First-principles data

Crystal  Case  Theory  Remark  Result
distorted cubic TaN(100) without adsorbates  C atom (bonded to F and 2 C, and to Ta of the surface) of intact adsorbed hexafluorobutadiene, adsorbate coverage of 0.65 per nm²  r²SCAN ΔSCF on r²SCAN+rVV10 geometries  its lab check passed, but had no case like this; the thin slab distorts; the surface is metastable, as it has a lower form; the slab is probably too thin, so it may be 0.4 eV off; at best metastable, as a reacted form is lower  C 1s BE (vs. E$_F$, one-point calibration to experiment) 286.89 eV
Ru replacing Cu at the Σ5 [001](210) symmetrical tilt boundary of fcc Cu  30-site bicrystal, 3.6 Å wide at its narrowest, GBs every 12 Å, one Ru atom per 0.14 nm² of GB, strained along the GB normal at 0 K with lateral lattice constants fixed, ε = 0 at the pristine bicrystal length, positive = tensile  r2SCAN  -  normal stress σ$_n$ (ε = 0%) -1.6 GPa; normal stress σ$_n$ (ε = 3%) 4.5 GPa; normal stress σ$_n$ (ε = 6%) 9.4 GPa; normal stress σ$_n$ (ε = 9%) 13.2 GPa; normal stress σ$_n$ (ε = 12%) 16.0 GPa; normal stress σ$_n$ (ε = 15%) 18.2 GPa